Calculated properties

Ordered Se-for-Ru substitution (1 per 16 Ru sites) in Ru (P6_3/mmc) (neutral Ru15Se cell of symmetry Pm, in tension along [0001], other stresses relaxed) was studied in r2SCAN (remark: run without spin, though a magnetic state lies lower at the highest stress; the cell distorts with no load, and only one orientation of that was followed), where its ΔV/V_0 at 1% tensile strain equals 0.5 %, its ΔV/V_0 at 2.5% tensile strain equals 1.3 %, its ΔV/V_0 at 5% tensile strain equals 2.8 %, its ΔV/V_0 at 7.5% tensile strain equals 4.5 %, its ΔV/V_0 at 8.8% tensile strain equals 5.3 % and its ΔV/V_0 at 10% tensile strain equals 6.0 %.